First-principles data

| crystal | symmetry | case | theory | result |
|---|---|---|---|---|
| HfPt7 | #225 | - | MACE-MPA-0 (machine-learned potential) | lowest zone-center optical phonon frequency (negative if imaginary) 73.72 cm⁻¹ |
| CuSi2P3 | #44 | -3% biaxial strain in the (100) plane | r2SCAN | lowest zone-center optical phonon frequency (negative if imaginary) 85.96 cm⁻¹; mean phonon thermal conductivity κph at a temperature of 300 K 35.34 W/(m·K); mean κ_lat of the monoisotopic crystal at room temperature 36.01 W/(m·K) |